First-principles data

[r²SCAN] am-InGaZnO4, Ga atom (bonded to 5 O; 2.88 Å from the defect) at interstitial H (charge -1; as a hydroxyl; nearest metals Zn at 2.5 Å, Zn at 2.6 Å, In at 2.6 Å, In at 2.8 Å and Ga at 2.9 Å) (remark: such values missed their lab check; a learned potential made the glass; metals trap two of the electrons, and in HSE06 such forms are almost never as stable as charge +1; includes a lasting rearrangement of the glass): quadrupole coupling C_Q of ⁷¹Ga = -25.1 MHz, field-gradient asymmetry η = 0.20